Calculated properties

ZrTi2NbO8 in P-1, no. 2
functional: LDA (VWN)
remark: doubtful
density of states within about 0.4 eV of the Fermi level: 0.362 states/eV per atom